Calculated properties

Compound, Functional, Height of Ti above the clean surface's top atoms [Å], Displacement of Ti from the lattice site [Å], Distance from Ti to the nearest Ni [Å], Distance from Ti to the nearest Al [Å], Bader charge of Ti [e], Largest displacement of a host atom [Å]
single Ti-for-Ni substitution 4.3 Å under the terminating Al plane of NiAl(100), rev-vdW-DF2, -4.17, 0.14, 2.63, 2.63, 0.82, 0.30